[HSE06 + Boltzmann transport with a constant mean free path] AgHf2 (#139), DFT-r2SCAN optimised crystal structure (remark: the same calculation in r2SCAN missed its lab check): ordinary Hall coefficient R0 at 295 K in a weak field parallel to a (negative for electron-like carriers) = 5.77 ×10⁻¹⁰ m³/C, normal Hall coefficient at 295 K in a weak magnetic field parallel to c (negative for n-type conduction) = 2.94 ×10⁻¹⁰ m³/C, direction-averaged ordinary low-field Hall coefficient RH at 295 K (negative for electrons) = 4.82 ×10⁻¹⁰ m³/C
[r2SCAN + Boltzmann transport with a constant mean free path] Cu4Y3Si4 (#71), r2SCAN-relaxed structure, a < b < c (remark: this method missed its lab check; so anisotropic that a polycrystal's value can lie far from the mean): ordinary Hall coefficient R0 at 295 K in a weak field parallel to a (negative for electron-like carriers) = 4.46 ×10⁻¹⁰ m³/C, ordinary low-field Hall coefficient RH for B ∥ b at 295 K (negative for electrons) = 7.30 ×10⁻¹⁰ m³/C, normal Hall coefficient at 295 K in a weak magnetic field parallel to c (negative for n-type conduction) = 12.5 ×10⁻¹⁰ m³/C, direction-averaged ordinary low-field Hall coefficient RH at 295 K (negative for electrons) = 8.07 ×10⁻¹⁰ m³/C
[r2SCAN + Boltzmann transport with a constant relaxation time] Sn2Sc (#141), DFT-r2SCAN optimised crystal structure (remark: this method missed its lab check on Hall coefficients for a constant mean free path; so anisotropic that a polycrystal's value can lie far from the mean): ordinary Hall coefficient R0 at 295 K in a weak field parallel to a (negative for electron-like carriers) = -2.87 ×10⁻¹⁰ m³/C, normal Hall coefficient at 295 K in a weak magnetic field parallel to c (negative for n-type conduction) = -0.721 ×10⁻¹⁰ m³/C, direction-averaged ordinary low-field Hall coefficient RH at 295 K (negative for electrons) = -2.15 ×10⁻¹⁰ m³/C
[r2SCAN+SOC + Boltzmann transport with a constant mean free path] ZnHf5Sb3 (#193), DFT-r2SCAN optimised crystal structure (remark: the same calculation in r2SCAN missed its lab check): ordinary Hall coefficient R0 at 295 K in a weak field parallel to a (negative for electron-like carriers) = 10.6 ×10⁻¹⁰ m³/C, normal Hall coefficient at 295 K in a weak magnetic field parallel to c (negative for n-type conduction) = -16.4 ×10⁻¹⁰ m³/C, direction-averaged ordinary low-field Hall coefficient RH at 295 K (negative for electrons) = 1.58 ×10⁻¹⁰ m³/C
[HSE06 + Boltzmann transport with a constant relaxation time] PbMgCa (#62), geometry optimized at the r²SCAN level, axis convention b < a < c (remark: the same calculation in r2SCAN missed its lab check on Hall coefficients for a constant mean free path; its Fermi surface is small, so slight doping could change this greatly): ordinary Hall coefficient R0 at 295 K in a weak field parallel to a (negative for electron-like carriers) = -365 ×10⁻¹⁰ m³/C, ordinary low-field Hall coefficient RH for B ∥ b at 295 K (negative for electrons) = 1000 ×10⁻¹⁰ m³/C, normal Hall coefficient at 295 K in a weak magnetic field parallel to c (negative for n-type conduction) = 726 ×10⁻¹⁰ m³/C, direction-averaged ordinary low-field Hall coefficient RH at 295 K (negative for electrons) = 455 ×10⁻¹⁰ m³/C
[r2SCAN + Boltzmann transport with a constant relaxation time] NiYGe (#62), geometry optimized at the r²SCAN level, axis convention b < a < c (remark: this method missed its lab check on Hall coefficients for a constant mean free path): ordinary Hall coefficient R0 at 295 K in a weak field parallel to a (negative for electron-like carriers) = 6.28 ×10⁻¹⁰ m³/C, ordinary low-field Hall coefficient RH for B ∥ b at 295 K (negative for electrons) = 0.347 ×10⁻¹⁰ m³/C, normal Hall coefficient at 295 K in a weak magnetic field parallel to c (negative for n-type conduction) = 3.55 ×10⁻¹⁰ m³/C, direction-averaged ordinary low-field Hall coefficient RH at 295 K (negative for electrons) = 3.39 ×10⁻¹⁰ m³/C
[LAK + Boltzmann transport with a constant relaxation time] OsNbTe4 (#31), r2SCAN-relaxed structure, a < b < c (remark: the same calculation in r2SCAN missed its lab check on Hall coefficients for a constant mean free path; without dispersion, so weakly bound layers or chains may lie too far apart; so anisotropic that a polycrystal's value can lie far from the mean): ordinary Hall coefficient R0 at 295 K in a weak field parallel to a (negative for electron-like carriers) = 33.7 ×10⁻¹⁰ m³/C, ordinary low-field Hall coefficient RH for B ∥ b at 295 K (negative for electrons) = 20.7 ×10⁻¹⁰ m³/C, normal Hall coefficient at 295 K in a weak magnetic field parallel to c (negative for n-type conduction) = 17.6 ×10⁻¹⁰ m³/C, direction-averaged ordinary low-field Hall coefficient RH at 295 K (negative for electrons) = 24.0 ×10⁻¹⁰ m³/C
[PBEsol + Boltzmann transport with a constant mean free path] PdBaGe3 (#107), DFT-r2SCAN optimised crystal structure (remark: the same calculation in r2SCAN missed its lab check; the mean Hall coefficient's sign depends on the scattering that is assumed): ordinary Hall coefficient R0 at 295 K in a weak field parallel to a (negative for electron-like carriers) = -1.14 ×10⁻¹⁰ m³/C, normal Hall coefficient at 295 K in a weak magnetic field parallel to c (negative for n-type conduction) = 2.42 ×10⁻¹⁰ m³/C, direction-averaged ordinary low-field Hall coefficient RH at 295 K (negative for electrons) = 0.044 ×10⁻¹⁰ m³/C
[LAK + Boltzmann transport with a constant relaxation time] Ni3Ti-type Pt3Hf, DFT-r2SCAN optimised crystal structure (remark: the same calculation in r2SCAN missed its lab check on Hall coefficients for a constant mean free path; a component's sign depends on the scattering that is assumed): ordinary Hall coefficient R0 at 295 K in a weak field parallel to a (negative for electron-like carriers) = 19.9 ×10⁻¹⁰ m³/C, normal Hall coefficient at 295 K in a weak magnetic field parallel to c (negative for n-type conduction) = 87.6 ×10⁻¹⁰ m³/C, direction-averaged ordinary low-field Hall coefficient RH at 295 K (negative for electrons) = 42.5 ×10⁻¹⁰ m³/C
[PBEsol + Boltzmann transport with a constant relaxation time] Ga2Ni6Y3 (#229), DFT-r2SCAN optimised crystal structure (remark: the same calculation in r2SCAN missed its lab check on Hall coefficients for a constant mean free path): ordinary RH (295 K, B → 0) = -5.80 ×10⁻¹⁰ m³/C
[r2SCAN + Boltzmann transport with a constant relaxation time] HfSb2 (#58), r2SCAN cell and atomic positions, with b > a > c (remark: this method missed its lab check on Hall coefficients for a constant mean free path; the mean Hall coefficient's sign depends on the scattering that is assumed; so anisotropic that a polycrystal's value can lie far from the mean): ordinary Hall coefficient R0 at 295 K in a weak field parallel to a (negative for electron-like carriers) = -10.9 ×10⁻¹⁰ m³/C, ordinary low-field Hall coefficient RH for B ∥ b at 295 K (negative for electrons) = -16.8 ×10⁻¹⁰ m³/C, normal Hall coefficient at 295 K in a weak magnetic field parallel to c (negative for n-type conduction) = -47.8 ×10⁻¹⁰ m³/C, direction-averaged ordinary low-field Hall coefficient RH at 295 K (negative for electrons) = -25.2 ×10⁻¹⁰ m³/C
[PBEsol + Boltzmann transport with electron-phonon scattering] D022 TaAl3 (remark: the same calculation in r2SCAN missed its lab check on Hall coefficients for a constant mean free path; the functionals disagree on the Hall coefficient's sign): ordinary Hall coefficient R0 at 295 K in a weak field parallel to a (negative for electron-like carriers) = -36.6 ×10⁻¹⁰ m³/C, normal Hall coefficient at 295 K in a weak magnetic field parallel to c (negative for n-type conduction) = 74.7 ×10⁻¹⁰ m³/C, direction-averaged ordinary low-field Hall coefficient RH at 295 K (negative for electrons) = 0.508 ×10⁻¹⁰ m³/C